Computed values

crystal; system; functional; remark; result
Co substituting for Si at the (211) twin boundary in C11b WSi2; one solute atom per 0.85 nm²; r2SCAN; "not checked against measurements; may not be fully relaxed"; "Δ(2γ_int) per solute atom in the Rice-Wang model, solute in the as-cleaved position (negative = embrittling) 2.45 eV; change in work of separation per unit area (solute left in its as-cleaved position) 0.46 J/m²; FS segregation energy of the solute from a substitutional site in bulk WSi2, solute remaining at the site exposed by cleavage (negative = bound) 0.39 eV"
Ru replacing Al at the coincidence interface between Al3Sc(111) and Ti(0001); area per solute 0.87 nm², surface cell ratio 1:4, relative rotation 0°, residual Ti strain -1.6% / -1.6%; RPBE; "the same calculation in r2SCAN missed its lab check; an idealized interface, with no sites tried inside the Ti; the conductor would break within itself first"; change in ideal work of separation per segregant atom, Rice-Wang thermodynamic model, segregant on the Al3Sc fracture surface (negative if embrittling) 0.22 eV